Simulation summary

[r2SCAN meta-GGA] V2MnRu(100) (P4/mmm), terminated by 2 V over MnRu: workfunction = 3.55 eV
[r2SCAN meta-GGA] Zr3Cu4Si2(10-10) (P-62m), terminated by a half-occupied layer of Cu over ZrCu2: workfunction = 4.09 eV
[r2SCAN meta-GGA] HfZr2N(001) (Cmc2_1), terminated by a half-occupied layer of N over Zr: workfunction = 4.39 eV
[r2SCAN meta-GGA] GdCu2O4(11-1) (C2/c), terminated by O over O and 3 Cu: workfunction = 6.49 eV
[r2SCAN meta-GGA] TmPt2Si2 (I4/mmm), (001) surface, ending in Si over 2 Pt: workfunction = 4.58 eV
[r2SCAN meta-GGA] Sc5Rh4Si10(221) (P4/mbm), terminated by a half-occupied layer of Si over ScSi4: workfunction = 4.27 eV
[r2SCAN meta-GGA] Y5Pt2Sb (I4/mcm), (001) surface, ending in 2 Y over YPt2: workfunction = 2.99 eV
[r2SCAN meta-GGA] Ni9AlB8 (Cmcm), (110) surface, ending in B over Ni3B2: workfunction = 5.20 eV